Task: estimate the PBEsol result for Zn3Al3AsP2S3 (space group Cm).
Answer: polycrystalline longitudinal elastic wave velocity v_l 6.122 km/s, speed of sound (shear waves, polycrystal) 3.354 km/s and elastic Debye temperature θ_D 408.5 K